Crystal, Case, Functional, Remark, Ionization potential (IP) [eV]
BiSb3Se6, 2D sheet, LDA, -, 5.85
LaTe2I2, sheet, HSE06@PBE, -, 6.08
ZrSnS4, sheet, LDA, -, 6.75
GaS, 2D sheet, r²SCAN, -, 6.51
InScSTe2, "2D sheet, -1% biaxial strain in its plane", LAK, doubtful, 5.19
SnSe2, "sheet, on the lattice of SnS2", GGA-PBE, -, 5.58
GeSb2S4, 2D sheet, GGA-PBE, doubtful, 5.03
WSeTe, "sheet, +3% biaxial strain in its plane", HSE06@PBE, doubtful, 4.80
ordered Cd0.5Zn0.5I2, 2D sheet, HSE, -, 6.94
InSe, "2D sheet, +1.6% uniaxial strain in its plane, at right angles to a shortest lattice vector, other dimensions held", HSE06@PBE, -, 6.30
GaSbSeTe2, 2D sheet, GGA-PBE, doubtful, 5.01
SnS, 2D sheet, GGA-PBE, -, 4.41
ordered TiSSe0.5Te0.5, "2D sheet, on the lattice of Zr2S2SeTe", HSE, -, 5.34
Si3C5, "2D sheet, +0.8% biaxial strain in its plane", r²SCAN, doubtful, 5.02
BN, "2D sheet, +1.2% uniaxial strain along a shortest lattice vector", r²SCAN, -, 6.06
WS2, "2D sheet, +2% uniaxial strain in its plane, at right angles to a shortest lattice vector", GGA-PBEsol, -, 5.75
Mo3S5Te, sheet, GGA-PBE, doubtful, 5.49
Ge2CO2, sheet, PBE+D3(BJ), -, 7.54
MoS2, "2D sheet, +1.2% biaxial strain in its plane", GGA-PBEsol, -, 5.95
PbO, "2D sheet, -1% biaxial strain in its plane", LDA, -, 5.08
InS, 2D sheet, PBE+D4, -, 6.41
ordered Hf0.75Ti0.25Se2, "2D sheet, +1% uniaxial strain in its plane, at right angles to a shortest lattice vector, other dimensions held", GGA-PBEsol, -, 5.51
Bi4Sb2Te9, "2D sheet, +1% biaxial strain in its plane", GGA-PBEsol, -, 5.22
ordered Mg0.5Hg0.5Cl2, 2D sheet, HSE, -, 8.45
HfSeO, "2D sheet, +1% biaxial strain in its plane", rVV10, doubtful, 3.99
GeS, "2D sheet, on the lattice of GeSe", HSE, -, 5.41
ordered InTe0.25S0.75, "2D sheet, +2% biaxial strain in its plane", HSEsol, doubtful, 6.12
CdSnCl4, 2D sheet, GGA-PBEsol, -, 6.85
GeI2, sheet, LDA, -, 6.23
ordered W0.5Mo0.5S2, "2D sheet, +2% biaxial strain in its plane", GGA-PBEsol, -, 5.80
YTe2I2, 2D sheet, GGA-PBEsol, -, 5.56
ordered W0.5Mo0.5O3, "2D sheet, +1.5% biaxial strain in its plane", GGA-PBE, doubtful, 8.22